First-principles data

Within HSE, V2MgO4 (I41/a) (temperature: 600) (remark: without scattering by spins) is found to have a lattice contribution to the thermal conductivity at 600 K, maximum over all directions (Boltzmann transport, HSE06) of 13.77 W/mK, a mean lattice contribution to the thermal conductivity at 600 K with all elements monoisotopic (Boltzmann equation, HSE06) of 13.76 W/mK, a κph(600 K) along a from HSE06 Boltzmann transport calculations of 13.77 W/mK, a κL along b at 600 K (BTE, HSE06) of 13.77 W/mK and a phonon thermal conductivity along c at 600 K from Boltzmann transport calculations with the HSE06 hybrid functional of 13.64 W/mK.
andalusite (Al2SiO5) (temperature: 600) was studied in HSE, where its lattice contribution to the thermal conductivity at 600 K, maximum over all directions (Boltzmann transport, HSE06) equals 6.85 W/mK, its mean lattice contribution to the thermal conductivity at 600 K with all elements monoisotopic (Boltzmann equation, HSE06) equals 5.35 W/mK, its proportion of heat-carrying phonon scattering due to 4-phonon interactions at 600 K (Peierls-Boltzmann equation, HSE06 hybrid functional) equals 10.7 %, its MFP below which phonons contribute 50% of κ_lat at 600 K (HSE06, BTE) equals 18.6 nm, its κph(600 K) along a from HSE06 Boltzmann transport calculations equals 3.66 W/mK and its κL along b at 600 K (BTE, HSE06) equals 5.47 W/mK.